Simulation summary

DD-PBE0 on r²SCAN geometries gives amorphous Si₃N₄ with one added Sb atom (q = +2 e, Fermi level in mid-gap, arithmetic mean over the global-minimum sites of the cells) (remark: not checked against measurements; a learned potential made the glass; the guest binds to a flaw of the glass in some cells) an insertion energy relative to an isolated Sb atom of 1.45 eV.
RPBE//rev-vdW-DF2 predicts that the reaction step from Zn(C₂H₅)* and RuOF₄* to Zn(C₂H₅)F* and RuOF₃* on the Ru(0001) facet (remark: a lower minimum lies just before the saddle) has a transition-state energy relative to the separately adsorbed reactants of 0.10 eV.